DFT results

| Formula | Space group | Case | Functional | Remark | Result |
|---|---|---|---|---|---|
| Pb5CdS6 | P-3m1 | - | HSE06 | - | volume 25.4 Å³ per atom |
| NbFe2In | Fm-3m | neutral In-on-Nb antisite defect (In_Nb), 32-site supercell | PBEsol | - | density of states within about 0.4 eV of the Fermi level 0.877 states/eV per atom |
| MgVGaO4 | Imma | Mn substituting for V, 1 in 4 | PBEsol | - | density of states within about 0.4 eV of the Fermi level 0.362 states/eV per atom; spin polarisation near the Fermi level 92.73 %; net spin moment of the cell 9.973 μB; largest spin moment on one atom 3.647 μB |
| Sc3NiAl3Si2 | - | film with its surfaces parallel to the (10-10) planes, slab thickness of about 11 Å, indexed in the ordered cell, Sc atoms nearest the surface replaced with Y | r2SCAN | - | work function 2.75 eV |
| MgLa2Cu4Si3 | P-4m2 | substitutional In on the Mg site (In_Mg), substituted fraction x = 1/4 | r²SCAN+SOC | - | density of states within about 0.4 eV of the Fermi level 0.384 states/eV per atom |
| TaSn3S7Se | P3m1 | neutral Se-on-S antisite defect (Se_S) (site 7 of 7), 36-site supercell | HSE06+D3(BJ) | - | density of states within about 0.4 eV of the Fermi level 0.151 states/eV per atom |
| Hf2Zr2S7Se | Cm | two-dimensional (2D) nanosheet, 1 layer thick | HSE12 | doubtful: the k-mesh, or the interpolation on it, may be too coarse | calculated band gap 2.17 eV |
| V3AsN | Cmcm | - | PBEsol | - | volume 11.6 Å³ per atom |